Q: What does r2SCAN+rVV10 give for an O vacancy near the interface of amorphous HfO2 on single-layer WS2 (interface 1, depth 2.1 Å into a-HfO2, 3 hafnium neighbors) (remark: one site in one model; shallow levels aren't counted; a lower structure may be missing)?
A: The lowest-energy charge state throughout the monolayer WS2 gap is 2 e.